Simulation summary

At the DFT-r2SCAN level, an iron-for-hafnium substitution in HfZrO4 (HZO) (Pc) (total magnetic moment 6 μB for q = 0 and 5 μB for q = -1) (remark: the same atoms are lower as another defect; the spin is unsure; such values missed their lab check) shows an effective phonon frequency ħΩ for charge state 0 in the 0/-1 configuration coordinate diagram of 27 meV, a relaxation energy in charge state -1, from the equilibrium geometry of charge state 0 of 1.01 eV, a Huang–Rhys factor for lattice relaxation after the charge-state change 0 → -1, evaluated in charge state -1 of 25, an effective phonon frequency ħΩ for charge state -1 in the 0/-1 configuration coordinate diagram of 34 meV and a full width at half maximum of the emission band at 0 K for electron capture at charge 0 of 0.53 eV.